Calculated properties

r²SCAN run on BaSc₂F₈(111) slab (No. 5) finished: γ_surf = 0.56 J m-2
r²SCAN run on Mg₂Sc₃CrS₈ (No. 166) finished: V/N = 20.9 Å³/atom
the RPA on the bulk modulus (on r²SCAN's orbitals) run on Zn₂SnS₄ (No. 121) finished: bulk modulus K calculated within the RPA = 44 GPa
r²SCAN run on CaCu₂Sn₂ (No. 12) finished: B0 = 69 GPa
r²SCAN run on MnIrO₄ (No. 109) finished: total magnetic moment per atom = 0.00 μB per atom
PBEsol+DMFT at 600 K with U = 5.7 eV and J = 0.53 eV run on CrZrN₂ (No. 62), u: 5.7, j: 0.53, double counting: following, bands: pbesol, kelvin: 600 finished: magnetic-ion PDOS normalized to the total DOS at the poorer DMFT gap edge (0 when the gap is absent or determined by a wide band) = 0.00 %
AFQMC on cohesion (with the RPA's size correction) run on AgCd₂AlTe₄ (No. 121) finished: AFQMC atomization energy per atom = 2.77 eV/atom, relative correlation contribution to the cohesive energy = 44 %
r²SCAN+rVV10 run on 2H-molybdenum ditelluride(0001) slab finished: γ_surf = 0.19 J m-2